formula & symmetry & system & functional & result \\
\hline
CdSnGePAs & P1 & Te substituting for As, sublattice concentration 1/7 & r²SCAN & ΔE$_{sub}$ 0.40 eV \\
Ta2Fe3Ga & P63/mmc & (10-10) surface, 4.2 Å film & PBEsol+DMFT & calculated E$_{gap}$ 0.00 eV \\